Pt1 S1 Se1 [P3m1], P3m1-type order, 40% pairs of dissimilar atoms
functional: rev-vdW-DF2
remark: doubtful: it relaxed to a cell whose proportions differ from the given one's by over 8%
near-Fermi-level density of states (DOS, window half-width ≈ 0.4 eV): 0.168 states/eV per atom
total energy with respect to the P3m1 configuration with 60% unlike-atom pairs: 2.462 meV/atom

Mg1 S2 Se2 Zn3 [P3m1], ε_[0001] = -2.25%, uniaxial
functional: PBE
mean atomic volume: 22.3 Å³/atom

C [Fd-3m]
functional: PET-MAD-S 1.6 (machine-learned potential)
remark: without LO-TO splitting
highest Γ-point phonon frequency: 1264 cm-1
observed: highest zone-centre phonon 1332 cm⁻¹ (diamond, single crystal, T2g, Raman)

Cu1 I2 Na1 [P4/mmm]
functional: LDA
G_VRH: 17.12 GPa
E_VRH: 44.80 GPa
elastic modulus C11: 62.14 GPa
elastic modulus C12: 32.34 GPa
elastic modulus C13: 22.70 GPa
elastic modulus C33: 71.08 GPa

B5 N8 Sc3 [C2]
functional: BLYP
CBM effective mass: 1.06 m_e

C2 Hf1 Si1 [P6_3mc]
functional: PBEsol
hole effective mass (harmonic mean over directions): 0.379 m_e

YGaP2 [P-4m2]
functional: r2SCAN
mean atomic volume: 25.7 Å³/atom

Re1 Se4 W1 [P-6m2]
functional: PBE+D3(BJ)
formation energy from the elements: -0.31 eV atom⁻¹